First-principles data

wurtzite AlN, Li_Al-Ga_Al complex, charge +1, spin 3/2, about Cs symmetry, nucleus: Al with 4 N at 1.87 to 1.90 Å, 1.9 Å from the atom with the most spin, mean of 2 alike | r²SCAN on HSE06 geometries | ²⁷Al quadrupolar coupling constant 3.39 MHz | spin density integrated over the atom's Voronoi cell -0.004 electrons